Relaxed structures from a DFT study of Mn substituting for Si at the coincidence interface of B20 CoSi(001) with Ti-terminated TiN(111)

They can include metastable forms and reference structures, such as a clean host or a free molecule. Learned potentials proposed many of the starting structures, and made any amorphous part.

A periodic cell (Co72MnN45Si71Ti60, net moment 4.1 μB), relaxed in r2SCAN with the first 54 atoms held:
249
Lattice="8.7644 0 0 -4.3822 13.1466 0 -0.7296 0.1152 23.0593" pbc="T T T"
N 1.45 0.997 18.618
N 7.294 0.954 18.637
N 2.917 3.534 18.581
N 0.014 3.611 18.566
N 5.823 3.569 18.634
N -1.472 6.168 18.585
N 1.44 6.208 18.599
N 4.365 6.162 18.616
N 4.38 0.949 18.683
N -2.945 8.817 18.679
N -0.006 8.824 18.674
N 2.901 8.774 18.662
N -1.475 11.44 18.699
N -4.361 11.509 18.673
N 1.457 11.472 18.734
Ti 2.895 5.268 19.647
Ti -1.435 2.768 19.661
Ti -1.472 7.897 19.737
Ti 2.973 10.552 19.706
Ti 0.004 0.122 19.779
Ti 2.877 0.099 19.753
Ti 4.371 2.693 19.843
Ti 1.453 2.789 19.82
Ti 5.835 5.296 19.815
Ti -0.015 5.352 19.8
Ti 4.337 7.865 19.83
Ti -2.953 10.542 19.849
Ti 1.444 7.903 19.906
Ti -0.01 10.596 19.942
Ti 1.472 13.241 19.915
Co -0.924 4.048 21.729
Co 3.558 4.154 21.725
Si 2.731 1.835 21.796
Si -1.687 6.347 21.818
Si 2.69 6.474 21.803
Si 6.923 1.785 21.872
Co -0.784 8.612 21.863
Co 3.519 8.699 21.856
Co -0.718 12.825 21.891
Co 3.406 12.785 21.879
Si -1.666 10.73 22
Si 2.469 10.727 22.034
Si 1.313 4.169 22.196
Si -3.056 12.839 22.184
Si 5.69 4.057 22.405
Si -3.041 8.518 22.393
Co 0.435 1.923 22.494
Co 0.453 6.366 22.608
Co 4.849 6.366 22.59
Si 1.326 8.508 22.609
Co 4.795 1.92 22.721
Co -3.926 10.729 22.677
Si 1.307 12.811 22.71
Co 0.402 10.696 22.89
Co -1.052 5.26 0.844
Co 3.324 5.263 0.805
Co 3.286 0.837 0.85
Co 7.748 0.876 0.945
Si -0.149 3.105 0.874
Si 4.184 3.129 0.878
Si -0.162 7.496 0.941
Si 4.234 7.515 0.931
Co -1.082 9.615 0.973
Co 3.339 9.65 1.016
Si -0.199 11.888 1.046
Si 4.239 11.867 1.017
Si 1.191 0.912 1.701
Co 2.073 3.041 1.744
Si 1.202 5.29 1.67
Si 5.572 5.294 1.67
Si 5.561 0.924 1.779
Co 6.469 3.056 1.777
Co -2.304 7.43 1.8
Co 2.083 7.43 1.815
Si -3.196 9.679 1.779
Si 1.198 9.667 1.867
Co -2.314 11.808 1.868
Co 2.084 11.826 1.904
Co -0.121 3.98 3.025
Co 4.245 3.983 3.02
Si 3.365 1.745 3.113
Si 7.764 1.744 3.133
Si -0.991 6.107 3.101
Si 3.388 6.111 3.102
Co -0.139 8.341 3.106
Co 4.258 8.349 3.107
Co -0.147 12.761 3.134
Co 4.266 12.753 3.13
Si -1.006 10.498 3.197
Si 3.394 10.507 3.209
Si 2.009 3.929 3.889
Si 6.393 3.933 3.897
Co 1.142 1.771 3.984
Co 5.517 1.788 3.992
Co 1.139 6.161 3.986
Co 5.525 6.169 3.968
Si -2.364 8.308 3.959
Si 2.021 8.301 3.974
Si -2.38 12.688 3.993
Si 2.001 12.695 4.005
Co -3.235 10.551 4.053
Co 1.133 10.553 4.062
Co -1.055 5.241 5.245
Co 3.325 5.24 5.242
Co 3.313 0.874 5.281
Co 7.707 0.862 5.283
Si -0.195 3.095 5.268
Si 4.197 3.107 5.275
Si -0.17 7.49 5.333
Si 4.209 7.491 5.329
Co -1.064 9.631 5.33
Co 3.334 9.633 5.326
Si -0.19 11.876 5.388
Si 4.199 11.87 5.379
Si 5.561 0.91 6.147
Co 2.032 2.995 6.086
Si 1.2 5.286 6.136
Si 5.588 5.309 6.083
Si 1.16 0.894 6.16
Co 6.458 3.04 6.15
Co -2.313 7.468 6.196
Co 2.059 7.463 6.197
Si -3.191 9.696 6.198
Si 1.201 9.703 6.189
Co -2.335 11.819 6.261
Co 2.067 11.827 6.258
Co -0.192 3.983 7.388
Co 4.328 3.994 7.39
Si 3.34 1.772 7.532
Si -1.007 6.135 7.509
Si 3.358 6.104 7.464
Co -0.121 8.406 7.476
Co 4.271 8.382 7.493
Co 4.244 12.746 7.529
Co -0.122 12.764 7.507
Si 7.744 1.719 7.576
Si -1.01 10.53 7.624
Si 3.388 10.521 7.62
Co 5.548 1.785 8.344
Mn 2.002 3.934 8.261
Si 6.431 3.937 8.281
Co 5.531 6.179 8.281
Co 1.083 6.257 8.346
Co 1.047 1.746 8.444
Si -2.339 8.302 8.372
Si 2.021 8.328 8.361
Si -2.4 12.678 8.412
Si 2.027 12.711 8.414
Co -3.257 10.547 8.503
Co 1.127 10.554 8.46
Co 3.322 0.854 9.638
Si 4.226 3.141 9.645
Co 3.415 5.304 9.555
Co -0.978 5.205 9.656
Co 3.372 9.57 9.739
Si 4.269 7.442 9.773
Co -0.991 9.556 9.752
Co 7.742 0.833 9.868
Si -0.101 7.414 10.026
Si -0.159 11.881 9.968
Si -0.095 3.086 10.119
Si 4.239 11.731 10.206
Si 1.303 5.189 10.346
Si 5.473 5.203 10.326
Si 5.441 1.01 10.489
Co 2.233 3.081 10.54
Co 6.355 3.132 10.472
Co -2.301 7.238 10.51
Co 2.149 7.332 10.516
Si 1.278 0.934 10.586
Si -3.144 9.456 10.574
Si 1.239 9.583 10.558
Co -2.277 11.754 10.638
Co 1.995 11.861 10.616
Ti 2.915 0.087 12.526
Ti 4.394 2.69 12.453
Ti 2.899 5.342 12.458
Ti -0.023 5.39 12.483
Ti 4.366 8.031 12.464
Ti -1.5 8.064 12.543
Ti -0.012 10.636 12.546
Ti -4.39 13.139 12.54
Ti 1.424 2.678 12.631
Ti 7.315 2.66 12.583
Ti 1.443 8.035 12.639
Ti 2.906 10.58 12.577
Ti 5.897 5.379 12.669
Ti -2.946 10.66 12.725
Ti 1.488 13.16 12.695
N 4.382 4.456 13.631
N -0.014 1.782 13.746
N 2.928 1.829 13.69
N 5.838 1.825 13.725
N -1.439 4.423 13.681
N 1.447 4.487 13.672
N -0.028 7.109 13.691
N 2.916 7.105 13.694
N 5.826 7.157 13.707
N -0.014 12.361 13.732
N 4.359 9.719 13.768
N -1.476 9.766 13.75
N 1.45 9.763 13.788
N 2.93 12.314 13.795
N -2.922 12.394 13.784
Ti 1.456 0.952 14.943
Ti 4.37 0.963 14.949
Ti -0.019 3.605 14.924
Ti 2.94 3.599 14.867
Ti 5.827 3.565 14.892
Ti -1.469 6.212 14.905
Ti 1.456 6.207 14.875
Ti 4.358 6.209 14.88
Ti 2.917 8.835 14.95
Ti -0.025 8.857 14.948
Ti 7.311 0.946 14.958
Ti -2.937 8.84 14.951
Ti -1.442 11.486 14.967
Ti 1.437 11.456 14.97
Ti 4.359 11.482 14.999
N -0.008 5.348 16.148
N 2.915 5.339 16.132
N 5.828 5.34 16.147
N 1.466 2.715 16.158
N 4.375 2.706 16.154
N 7.291 2.707 16.159
N -1.475 7.964 16.186
N 1.443 7.97 16.19
N 4.369 7.959 16.18
N -2.925 10.591 16.226
N -0.012 10.588 16.232
N 2.908 10.579 16.219
N -4.387 13.222 16.207
N -1.455 13.218 16.204
N 1.443 13.214 16.216
Ti 0.007 1.826 17.407
Ti 2.916 1.832 17.419
Ti 5.826 1.818 17.422
Ti 1.442 4.445 17.359
Ti 4.393 4.443 17.402
Ti -1.482 4.47 17.403
Ti -0.003 7.083 17.417
Ti 2.906 7.09 17.419
Ti 5.818 7.078 17.426
Ti -2.931 12.328 17.435
Ti -1.466 9.724 17.488
Ti 1.436 9.719 17.488
Ti 4.373 9.709 17.472
Ti 0.006 12.331 17.509
Ti 2.906 12.358 17.474

A periodic cell (Co72MnN45Si71Ti60, net moment 5.5 μB), relaxed in r2SCAN with the first 54 atoms held:
249
Lattice="8.7644 0 0 -4.3822 13.1466 0 -0.7296 0.1152 23.0593" pbc="T T T"
N 1.45 0.997 18.618
N 7.294 0.954 18.637
N 2.917 3.534 18.581
N 0.014 3.611 18.566
N 5.823 3.569 18.634
N -1.472 6.168 18.585
N 1.44 6.208 18.599
N 4.365 6.162 18.616
N 4.38 0.949 18.683
N -2.945 8.817 18.679
N -0.006 8.824 18.674
N 2.901 8.774 18.662
N -1.475 11.44 18.699
N -4.361 11.509 18.673
N 1.457 11.472 18.734
Ti 2.895 5.268 19.647
Ti -1.435 2.768 19.661
Ti -1.472 7.897 19.737
Ti 2.973 10.552 19.706
Ti 0.004 0.122 19.779
Ti 2.877 0.099 19.753
Ti 4.371 2.693 19.843
Ti 1.453 2.789 19.82
Ti 5.835 5.296 19.815
Ti -0.015 5.352 19.8
Ti 4.337 7.865 19.83
Ti -2.953 10.542 19.849
Ti 1.444 7.903 19.906
Ti -0.01 10.596 19.942
Ti 1.472 13.241 19.915
Co -0.924 4.048 21.729
Co 3.558 4.154 21.725
Si 2.731 1.835 21.796
Si -1.687 6.347 21.818
Si 2.69 6.474 21.803
Si 6.923 1.785 21.872
Co -0.784 8.612 21.863
Co 3.519 8.699 21.856
Co -0.718 12.825 21.891
Co 3.406 12.785 21.879
Si -1.666 10.73 22
Si 2.469 10.727 22.034
Si 1.313 4.169 22.196
Si -3.056 12.839 22.184
Si 5.69 4.057 22.405
Si -3.041 8.518 22.393
Co 0.435 1.923 22.494
Co 0.453 6.366 22.608
Co 4.849 6.366 22.59
Si 1.326 8.508 22.609
Co 4.795 1.92 22.721
Co -3.926 10.729 22.677
Si 1.307 12.811 22.71
Co 0.402 10.696 22.89
Co -1.051 5.257 0.846
Co 3.324 5.258 0.807
Co 3.29 0.838 0.852
Co 7.75 0.878 0.948
Si -0.147 3.105 0.879
Si 4.184 3.125 0.884
Si -0.162 7.496 0.944
Si 4.237 7.513 0.929
Co -1.079 9.617 0.971
Co 3.345 9.646 1.016
Si -0.193 11.887 1.047
Si 4.239 11.868 1.018
Si 1.194 0.915 1.708
Si 1.202 5.286 1.675
Si 5.573 5.287 1.676
Si 5.564 0.924 1.783
Co 2.076 3.04 1.755
Co 6.471 3.054 1.786
Co -2.305 7.423 1.799
Co 2.088 7.428 1.812
Si -3.192 9.677 1.779
Si 1.197 9.666 1.864
Co -2.311 11.812 1.863
Co 2.086 11.829 1.909
Co -0.118 3.977 3.038
Co 4.248 3.976 3.032
Si 3.369 1.741 3.122
Si 7.774 1.746 3.144
Si -0.996 6.103 3.109
Si 3.391 6.105 3.101
Co -0.14 8.338 3.109
Co 4.261 8.345 3.105
Co -0.141 12.757 3.135
Co 4.272 12.754 3.132
Si -1.005 10.496 3.196
Si 3.398 10.505 3.208
Si 2.011 3.922 3.911
Si 6.399 3.924 3.917
Co 1.149 1.783 4
Co 5.523 1.783 4.004
Co 1.141 6.159 3.975
Co 5.524 6.155 3.974
Si -2.363 8.301 3.963
Si 2.021 8.299 3.97
Co -3.233 10.545 4.048
Si -2.374 12.69 3.994
Si 2.013 12.694 4.008
Co 1.139 10.549 4.058
Co 3.327 5.238 5.241
Co 3.334 0.867 5.287
Co 7.72 0.863 5.296
Si -0.181 3.095 5.306
Si 4.203 3.102 5.293
Co -1.043 5.236 5.253
Si -0.178 7.483 5.33
Si 4.214 7.487 5.325
Co -1.057 9.628 5.327
Co 3.334 9.625 5.322
Si -0.182 11.866 5.379
Si 4.206 11.865 5.376
Si 1.185 5.296 6.112
Si 5.593 5.283 6.098
Si 1.184 0.899 6.155
Si 5.585 0.901 6.157
Co 2.055 3.04 6.178
Co 6.464 3.034 6.182
Co -2.311 7.447 6.191
Co 2.042 7.451 6.187
Si -3.187 9.682 6.195
Si 1.195 9.686 6.188
Co -2.326 11.81 6.252
Co 2.075 11.809 6.255
Co -0.119 3.973 7.44
Co 4.286 3.972 7.4
Si 3.379 6.126 7.428
Si 3.392 1.72 7.5
Si -1.013 6.113 7.515
Co -0.118 8.376 7.494
Co 4.265 8.361 7.479
Co -0.096 12.732 7.505
Co 4.258 12.747 7.516
Si 7.778 1.741 7.629
Si -1.009 10.507 7.612
Si 3.39 10.499 7.623
Si 1.962 3.892 8.292
Si 6.467 3.913 8.333
Co 1.088 6.187 8.341
Co 5.522 6.153 8.287
Co 1.151 1.757 8.381
Co 5.555 1.764 8.361
Si -2.359 8.282 8.367
Si 2.022 8.285 8.359
Si -2.398 12.656 8.402
Si 2.042 12.679 8.407
Co -3.255 10.539 8.49
Co 1.127 10.529 8.457
Co 3.309 5.236 9.455
Co 3.33 0.827 9.608
Si 4.234 3.115 9.629
Co -1.06 5.292 9.71
Co -1.013 9.551 9.743
Co 7.732 0.766 9.85
Si 4.217 7.413 9.75
Co 3.343 9.545 9.752
Si -0.133 7.426 10.006
Si -0.167 11.858 9.958
Mn -0.137 3.095 10.11
Si 4.231 11.708 10.199
Si 5.349 5.207 10.342
Si 1.251 5.137 10.374
Si 5.431 0.971 10.489
Co 2.279 3.073 10.487
Co 6.25 3.126 10.529
Co -2.367 7.255 10.512
Co 2.107 7.275 10.507
Si 1.271 0.986 10.56
Si -3.179 9.456 10.559
Si 1.218 9.561 10.555
Co -2.289 11.76 10.628
Co 1.979 11.835 10.619
Ti 4.387 2.696 12.441
Ti 2.918 5.335 12.432
Ti 2.911 0.093 12.509
Ti -0.038 5.384 12.505
Ti 4.362 8.024 12.463
Ti -1.506 8.062 12.535
Ti -0.012 10.635 12.543
Ti -4.393 13.153 12.517
Ti 1.423 2.7 12.605
Ti 7.304 2.68 12.603
Ti 1.447 8.029 12.635
Ti 2.905 10.577 12.571
Ti 5.893 5.376 12.658
Ti -2.949 10.662 12.714
Ti 1.486 13.164 12.699
N 4.381 4.457 13.637
N -0.012 1.789 13.738
N 2.92 1.831 13.681
N 5.832 1.827 13.731
N -1.447 4.429 13.697
N 1.452 4.49 13.668
N -0.026 7.113 13.688
N 2.917 7.102 13.689
N 5.825 7.155 13.705
N -1.479 9.766 13.742
N -0.017 12.364 13.726
N 4.359 9.72 13.763
N 1.449 9.762 13.782
N 2.933 12.317 13.787
N -2.925 12.398 13.77
Ti 1.452 0.955 14.933
Ti 4.364 0.964 14.946
Ti -0.018 3.604 14.925
Ti 2.936 3.599 14.864
Ti 5.825 3.571 14.896
Ti -1.467 6.214 14.904
Ti 1.457 6.207 14.87
Ti 4.357 6.21 14.879
Ti -2.936 8.844 14.948
Ti 2.917 8.838 14.947
Ti -0.027 8.857 14.943
Ti 7.313 0.944 14.957
Ti -1.442 11.486 14.96
Ti 1.437 11.457 14.966
Ti 4.358 11.485 14.992
N 2.915 5.34 16.13
N 5.827 5.342 16.148
N -0.008 5.35 16.148
N 1.466 2.715 16.156
N 4.372 2.706 16.153
N 7.291 2.707 16.16
N -1.476 7.966 16.185
N 1.443 7.971 16.187
N 4.369 7.961 16.177
N -2.925 10.591 16.221
N -0.013 10.59 16.228
N 2.908 10.58 16.216
N -4.386 13.223 16.202
N -1.458 13.218 16.199
N 1.442 13.215 16.212
Ti 0.008 1.826 17.406
Ti 2.916 1.831 17.418
Ti 5.826 1.818 17.421
Ti 1.442 4.446 17.357
Ti 4.392 4.443 17.401
Ti -1.482 4.471 17.404
Ti -0.003 7.085 17.418
Ti 2.905 7.09 17.419
Ti 5.817 7.079 17.426
Ti -2.933 12.329 17.43
Ti -1.467 9.725 17.485
Ti 1.436 9.72 17.486
Ti 4.373 9.709 17.47
Ti 0.006 12.331 17.508
Ti 2.906 12.358 17.471

A periodic cell (Co72MnN45Si71Ti60, net moment 7.9 μB), relaxed in r2SCAN with the first 54 atoms held:
249
Lattice="8.7644 0 0 -4.3822 13.1466 0 -0.7296 0.1152 23.0593" pbc="T T T"
N 1.45 0.997 18.618
N 7.294 0.954 18.637
N 2.917 3.534 18.581
N 0.014 3.611 18.566
N 5.823 3.569 18.634
N -1.472 6.168 18.585
N 1.44 6.208 18.599
N 4.365 6.162 18.616
N 4.38 0.949 18.683
N -2.945 8.817 18.679
N -0.006 8.824 18.674
N 2.901 8.774 18.662
N -1.475 11.44 18.699
N -4.361 11.509 18.673
N 1.457 11.472 18.734
Ti 2.895 5.268 19.647
Ti -1.435 2.768 19.661
Ti -1.472 7.897 19.737
Ti 2.973 10.552 19.706
Ti 0.004 0.122 19.779
Ti 2.877 0.099 19.753
Ti 4.371 2.693 19.843
Ti 1.453 2.789 19.82
Ti 5.835 5.296 19.815
Ti -0.015 5.352 19.8
Ti 4.337 7.865 19.83
Ti -2.953 10.542 19.849
Ti 1.444 7.903 19.906
Ti -0.01 10.596 19.942
Ti 1.472 13.241 19.915
Co -0.924 4.048 21.729
Co 3.558 4.154 21.725
Si 2.731 1.835 21.796
Si -1.687 6.347 21.818
Si 2.69 6.474 21.803
Si 6.923 1.785 21.872
Co -0.784 8.612 21.863
Co 3.519 8.699 21.856
Co -0.718 12.825 21.891
Co 3.406 12.785 21.879
Si -1.666 10.73 22
Si 2.469 10.727 22.034
Si 1.313 4.169 22.196
Si -3.056 12.839 22.184
Si 5.69 4.057 22.405
Si -3.041 8.518 22.393
Co 0.435 1.923 22.494
Co 0.453 6.366 22.608
Co 4.849 6.366 22.59
Si 1.326 8.508 22.609
Co 4.795 1.92 22.721
Co -3.926 10.729 22.677
Si 1.307 12.811 22.71
Co 0.402 10.696 22.89
Co -1.049 5.262 0.845
Co 3.326 5.264 0.806
Co 3.291 0.839 0.852
Co 7.75 0.88 0.947
Si -0.145 3.108 0.876
Si 4.186 3.129 0.88
Si -0.16 7.502 0.944
Si 4.24 7.518 0.928
Co -1.077 9.621 0.972
Co 3.346 9.649 1.017
Si -0.192 11.89 1.048
Si 4.24 11.87 1.018
Si 1.195 0.92 1.706
Co 2.078 3.045 1.749
Si 1.206 5.293 1.671
Si 5.576 5.295 1.673
Si 5.565 0.928 1.782
Co 6.473 3.058 1.781
Co -2.303 7.431 1.798
Co 2.091 7.437 1.811
Si -3.189 9.683 1.779
Si 1.2 9.674 1.866
Co -2.31 11.816 1.867
Co 2.088 11.833 1.909
Co -0.115 3.985 3.03
Co 4.25 3.984 3.025
Si 3.37 1.746 3.118
Si 7.775 1.752 3.14
Si -0.99 6.113 3.103
Si 3.398 6.118 3.095
Co -0.134 8.348 3.111
Co 4.267 8.355 3.106
Co -0.14 12.764 3.136
Co 4.274 12.76 3.131
Si -1.001 10.504 3.199
Si 3.403 10.513 3.211
Si 2.017 3.933 3.9
Si 6.402 3.937 3.905
Co 1.151 1.79 3.993
Co 5.524 1.792 3.999
Co 1.147 6.175 3.967
Co 5.531 6.17 3.967
Si -2.355 8.311 3.966
Si 2.027 8.313 3.969
Si -2.373 12.7 3.996
Si 2.015 12.704 4.008
Co -3.229 10.554 4.055
Co 1.143 10.561 4.063
Co -1.044 5.253 5.244
Co 3.337 5.259 5.228
Co 3.328 0.878 5.289
Co 7.725 0.874 5.293
Si -0.177 3.111 5.286
Si 4.199 3.112 5.276
Si -0.172 7.491 5.331
Si 4.233 7.504 5.329
Co -1.049 9.64 5.333
Co 3.344 9.632 5.33
Si -0.179 11.882 5.384
Si 4.216 11.88 5.383
Si 1.193 5.3 6.081
Si 5.597 5.298 6.089
Si 1.18 0.924 6.167
Si 5.582 0.918 6.151
Co 2.052 3.046 6.152
Co 6.471 3.051 6.153
Co -2.304 7.457 6.207
Co 2.066 7.469 6.2
Si -3.168 9.697 6.207
Si 1.209 9.71 6.195
Co -2.326 11.836 6.263
Co 2.084 11.835 6.256
Co -0.128 3.997 7.409
Co 4.276 3.97 7.378
Si 3.407 6.134 7.422
Si 3.369 1.739 7.507
Co -0.096 8.388 7.482
Co 4.299 8.388 7.5
Co -0.102 12.764 7.503
Co 4.265 12.777 7.53
Si 7.765 1.748 7.591
Si -0.991 6.141 7.558
Si -0.998 10.535 7.604
Si 3.396 10.523 7.615
Si 1.988 3.914 8.244
Co 5.558 1.784 8.35
Si 6.424 3.93 8.277
Co 5.532 6.146 8.288
Co 1.148 6.161 8.278
Si -2.284 8.264 8.424
Si 2.002 8.3 8.389
Si -2.395 12.696 8.411
Si 2.046 12.715 8.412
Co 1.088 1.829 8.453
Co -3.254 10.567 8.499
Co 1.135 10.571 8.453
Co 3.318 5.218 9.45
Co 3.317 0.873 9.629
Si 4.21 3.109 9.642
Co -1.029 5.161 9.675
Si 4.266 7.424 9.732
Co 3.381 9.575 9.719
Co -1.024 9.695 9.757
Co 7.734 0.852 9.87
Mn -0.109 7.455 10.035
Si -0.162 11.911 9.963
Si -0.138 3.097 10.238
Si 4.236 11.744 10.201
Si 5.354 5.165 10.339
Si 1.251 5.253 10.351
Si 5.434 0.996 10.49
Co 2.185 3.128 10.474
Co 6.312 3.122 10.488
Co -2.412 7.191 10.546
Co 2.24 7.318 10.527
Si 1.246 9.559 10.542
Si 1.274 0.961 10.578
Si -3.163 9.447 10.561
Co -2.291 11.79 10.642
Co 1.991 11.857 10.61
Ti 2.915 5.326 12.418
Ti 2.912 0.087 12.523
Ti 4.391 2.686 12.451
Ti -0.039 5.372 12.501
Ti 4.358 8.017 12.464
Ti -0.015 10.628 12.53
Ti -4.389 13.143 12.535
Ti 1.414 2.678 12.616
Ti 7.307 2.661 12.598
Ti -1.518 8.044 12.553
Ti 1.441 8.024 12.64
Ti 2.902 10.577 12.569
Ti 5.891 5.37 12.66
Ti -2.95 10.658 12.712
Ti 1.484 13.157 12.697
N 4.378 4.451 13.639
N -0.015 1.782 13.748
N 2.923 1.827 13.681
N 5.831 1.818 13.73
N -1.446 4.42 13.693
N 1.447 4.483 13.665
N -0.03 7.098 13.692
N 2.914 7.092 13.692
N 5.818 7.143 13.716
N -1.48 9.761 13.741
N -0.018 12.354 13.729
N 4.356 9.715 13.762
N 1.447 9.756 13.779
N 2.929 12.311 13.79
N -2.923 12.39 13.779
Ti 1.456 0.951 14.94
Ti 4.365 0.962 14.948
Ti -0.021 3.597 14.931
Ti 2.932 3.592 14.859
Ti 5.825 3.562 14.893
Ti -1.47 6.207 14.909
Ti 1.456 6.202 14.871
Ti 4.354 6.205 14.879
Ti -2.939 8.839 14.949
Ti 2.913 8.831 14.943
Ti -0.028 8.851 14.941
Ti 7.307 0.939 14.96
Ti 1.437 11.447 14.963
Ti -1.445 11.479 14.962
Ti 4.357 11.478 14.992
N -0.009 5.346 16.149
N 2.914 5.335 16.13
N 5.825 5.337 16.15
N 1.466 2.711 16.158
N 4.371 2.703 16.154
N 7.289 2.703 16.161
N -1.477 7.962 16.186
N 1.442 7.967 16.187
N 4.366 7.958 16.179
N -2.926 10.588 16.222
N -0.013 10.585 16.228
N 2.907 10.577 16.216
N -4.388 13.219 16.204
N -1.457 13.214 16.202
N 1.442 13.21 16.214
Ti 0.008 1.825 17.407
Ti 2.915 1.83 17.419
Ti 5.826 1.816 17.423
Ti 1.442 4.445 17.357
Ti 4.391 4.441 17.401
Ti -1.483 4.469 17.405
Ti -0.004 7.083 17.417
Ti 2.905 7.09 17.419
Ti 5.817 7.078 17.427
Ti -2.933 12.326 17.433
Ti -1.467 9.723 17.486
Ti 1.435 9.719 17.486
Ti 4.372 9.707 17.47
Ti 0.005 12.33 17.507
Ti 2.905 12.356 17.474
